First-principles data

1. Sn3SeS5 in P3m1, +1.5% biaxial strain in the (0001) plane: GW (G0W0@HSE06) calculated energy band gap 2.06 eV